## the gas-phase dissociative electron attachment e⁻ + RuCl2(OH) → RuCl2⁻ + OH
B2GP-PLYP-D3(BJ)//ωB97X-D3(BJ) results
remark: not checked against measurements; a ground state's spin is unsure
0 K thermochemical limit for the reaction: -0.20 eV

## the gas-phase dissociative electron attachment e⁻ + AlF → Al⁻ + F
CCSD(T)//ωB97X-D3(BJ) results
remark: not checked against measurements
0 K thermochemical limit for the reaction: 6.52 eV

## dissociative electron capture by gaseous Ba(OH)2 to form the Ba(OH)⁻ anion and neutral OH
B2GP-PLYP-D3(BJ)//ωB97X-D3(BJ) results
remark: not checked against measurements
0 K thermochemical limit for the reaction: 3.82 eV

## electron-induced dipolar dissociation of gaseous Ta(SiCl3)Cl4 into TaCl4⁺ and SiCl3⁻
ωB97M-V//ωB97X-D3(BJ) results
remark: not checked against measurements
0 K thermochemical limit for the reaction: 6.15 eV

## electron-induced fragmentation of a free Fe(C6H6) molecule into a singly charged iron cation, neutral C6H6 and 2 outgoing electrons
PBE0-D3(BJ)//ωB97X-D3(BJ) results
remark: not checked against measurements; a ground state's spin is unsure
0 K thermochemical limit for the reaction: 8.13 eV

## the gas-phase dissociative electron attachment e⁻ + ScCl2(NCO) → ScCl2⁻ + NCO
B2GP-PLYP-D3(BJ)//ωB97X-D3(BJ) results
remark: not checked against measurements
0 K thermochemical limit for the reaction: 3.89 eV

## F⁻ formation from gas-phase PtF by electron attachment with loss of atomic Pt
r2SCAN-D4//ωB97X-D3(BJ) results
remark: not checked against measurements; a ground state's spin is unsure
0 K thermochemical limit for the reaction: 0.32 eV

## the gas-phase dissociative ionization e⁻ + Te(tBu) → Te + tBu⁺ + 2 e⁻
CCSD(T)//ωB97X-D3(BJ) results
remark: not checked against measurements
0 K thermochemical limit for the reaction: 8.80 eV

## electron ionization of gaseous Se(CF3)Cl with neutral loss of SeCl to leave CF3⁺ and 2 free electrons
B2GP-PLYP-D3(BJ)//ωB97X-D3(BJ) results
remark: not checked against measurements
0 K thermochemical limit for the reaction: 11.49 eV

## reaction SnF(NH2)3(g) + e⁻ → Sn(NH2)3⁺(g) + F⁻(g) + e⁻
CCSD(T)//ωB97X-D3(BJ) results
remark: not checked against measurements; a structure keeps a stray imaginary mode
0 K thermochemical limit for the reaction: 8.36 eV

## S atom elimination from WSF3 upon gas-phase electron capture to leave the WF3⁻ anion
B2GP-PLYP-D3(BJ)//ωB97X-D3(BJ) results
remark: not checked against measurements
0 K thermochemical limit for the reaction: 3.87 eV

## gas-phase dissociative electron attachment e⁻ + SnHMe3 → SnMe3 + H⁻
r2SCAN-D4//ωB97X-D3(BJ) results
remark: not checked against measurements
0 K thermochemical limit for the reaction: 2.44 eV

## gas-phase dissociative electron attachment e⁻ + ZnEt(SH) → Zn(SH) + C2H5⁻
r2SCAN-D4//ωB97X-D3(BJ) results
remark: not checked against measurements
0 K thermochemical limit for the reaction: 3.09 eV

## gas-phase dissociative ionization e⁻ + MoMeCl2 → MoCl2 + CH3⁺ + 2 e⁻
B2GP-PLYP-D3(BJ)//ωB97X-D3(BJ) results
remark: not checked against measurements
0 K thermochemical limit for the reaction: 12.25 eV

## the gas-phase dissociative ionization e⁻ + ZnH(iPr) → ZnH⁺ + iPr + 2 e⁻
ωB97M-V//ωB97X-D3(BJ) results
remark: not checked against measurements
0 K thermochemical limit for the reaction: 10.46 eV

## the gas-phase dissociative ionization e⁻ + CuF(NH2) → Cu(NH2) + F⁺ + 2 e⁻
CCSD(T)//ωB97X-D3(BJ) results
remark: not checked against measurements
0 K thermochemical limit for the reaction: 21.49 eV

## gas-phase electron-impact dissociative ionization GeCl2(OH2) + e⁻ → Cl⁺ + GeCl(OH2) + 2e⁻
B2GP-PLYP-D3(BJ)//ωB97X-D3(BJ) results
remark: not checked against measurements
0 K thermochemical limit for the reaction: 17.04 eV

## gas-phase DI channel e⁻ + SiHFCl2 → 2e⁻ + SiHCl2⁺ + F
B2GP-PLYP-D3(BJ)//ωB97X-D3(BJ) results
remark: not checked against measurements
0 K thermochemical limit for the reaction: 14.34 eV

## gas-phase electron-impact dissociative ionization RhHF2 + e⁻ → H⁺ + RhF2 + 2e⁻
CCSD(T)//ωB97X-D3(BJ) results
remark: not checked against measurements
0 K thermochemical limit for the reaction: 15.71 eV

## gas-phase ion-pair formation e⁻ + SnH(vinyl) → Sn(vinyl)⁺ + H⁻ + e⁻
B2GP-PLYP-D3(BJ)//ωB97X-D3(BJ) results
remark: not checked against measurements
0 K thermochemical limit for the reaction: 8.69 eV

## the gas-phase dissociative ionization e⁻ + SnF4(py) → SnF4⁺ + pyridine + 2 e⁻, py: pyridine
ωB97M-V//ωB97X-D3(BJ) results
remark: not checked against measurements
0 K thermochemical limit for the reaction: 15.32 eV

## gas-phase dissociative ionization e⁻ + Se(NEtMe)(OH) → Se(OH) + NEtMe⁺ (rearranged) + 2 e⁻
CCSD(T)//ωB97X-D3(BJ) results
remark: not checked against measurements
0 K thermochemical limit for the reaction: 7.53 eV

## the gas-phase dissociative ionization e⁻ + MoO2Cl(NEtMe) → MoOCl(NEtMe)⁺ + O + 2 e⁻
B2GP-PLYP-D3(BJ)//ωB97X-D3(BJ) results
remark: not checked against measurements; spin-contaminated
0 K thermochemical limit for the reaction: 14.26 eV

## the gas-phase dissociative ionization e⁻ + TaMeCl → TaMe⁺ + Cl + 2 e⁻
ωB97M-V//ωB97X-D3(BJ) results
remark: not checked against measurements; a ground state's spin is unsure
0 K thermochemical limit for the reaction: 11.69 eV